1. wurtzite AlN [P63mc], +3.6% shear strain between [0001] and [11-20]: DFT-r2SCAN mh* (harmonic average over directions) 0.728 mₑ, strain energy per atom 5.216 meV per atom, τ 4.462 GPa
2. PtS4Sn [C2/m], +2% biaxial strain in the (100) plane, other dimensions held: DFT (LDA) (remark: doubtful: the gap is so narrow that the bands may be inverted) mh* (harmonic average over directions) 0.456 mₑ
3. Mg2Se2Te3Zn3 [R3m]: DFT-PBE mh* (harmonic average over directions) 0.278 mₑ, Hill shear modulus 19.06 GPa, Young's modulus E in the Hill approximation 49.80 GPa, C11 72.29 GPa, C12 29.62 GPa
4. Si2GeO6 [C222], +0.8% uniaxial strain along [100]: DFT-PBE (remark: doubtful) mh* (harmonic average over directions) 2.857 mₑ
5. BrI2PbRb [P4/mmm]: DFT-PBE mh* (harmonic average over directions) 0.090 mₑ
6. O2PbSeZr [P4mm], -2% biaxial strain in the (100) plane: DFT (LDA) mh* (harmonic average over directions) 0.448 mₑ, strain energy per atom 7.912 meV per atom, avg. in-plane stress (+ = tension) -3.321 GPa
7. AlAs2Ga2P [P3m1], -1.5% biaxial strain in the (11-20) plane: AM05 mh* (harmonic average over directions) 0.161 mₑ
8. Ag2Cs3KSb2 [Pm]: DFT-PBE (remark: doubtful) mh* (harmonic average over directions) 1.848 mₑ